Computed values

| Compound | Symmetry | Theory | Remark | Result |
|---|---|---|---|---|
| trigonal SbAuNiSn | P3m1, no. 156 | HSE06 | - | volume 19.7 Å³/atom |
| Cs2Na3LiAsP | Pm | r2SCAN | doubtful | hole effective mass mh* harmonically averaged over directions 1.082 m_0 |